- Nb6AlSb (Pm-3), 1:1 superlattice: r²SCAN theoretical band gap 0.00 eV
- Ta8CuAuGa2 (P422), 1 + 1 superlattice: v2-sregTM theoretical band gap 0.00 eV
- MgGeSbAs (I212121), 3:3 superlattice: PBEsol theoretical band gap 0.37 eV
- Ta2Nb2C3 (R-3m), 2:2 superlattice: HSE06 theoretical band gap 0.00 eV
- Cr5Ge (Cmmm): r²SCAN theoretical band gap 0.00 eV
- RhSnS (P21/c): HSE06 theoretical band gap 0.57 eV
- tantalum(IV) sulfide, 2D slab, 2L, parallel orientation, S eclipsing S: r²SCAN theoretical band gap 0.00 eV
- HfTiS4 (P-3m1), 4 + 4 superlattice: r²SCAN+D3(BJ) theoretical band gap 0.36 eV
- wolframite-type manganese(II) molybdate: r²SCAN (remark: doubtful) theoretical band gap 0.63 eV
- nickel monotelluride, 2D slab: N12-SX theoretical band gap 0.00 eV
- AIS (R-3m): r²SCAN theoretical band gap 0.40 eV [experiment: AgInS2 (phase not stated): band gap 1.95 eV]
- Y4Zn2MgAl (P4/mmm), 1:1 superlattice: HSE06 theoretical band gap 0.00 eV